isolated neutral P–Os atom pair, energetically most favorable electronic state identified by scalar-relativistic r2SCAN -> HOMO energy at 0.25 Å -3.65 eV, HOMO energy at 0.3 Å -4.37 eV, HOMO energy at 0.35 Å -4.53 eV, HOMO energy at 0.4 Å -4.07 eV, HOMO energy at 0.45 Å -4.12 eV, HOMO energy at 0.5 Å -4.41 eV